Calculated properties

## Ti at the (11-21)[1-100] symmetric tilt grain boundary in hcp Ru, one solute atom per 0.84 nm²
r²SCAN results
remark: not checked against measurements; the host has moments that may be an artifact
FS segregation energy with the solute staying at the site exposed by cleavage, substitutional site in bulk Ru as zero (negative = bound): -0.53 eV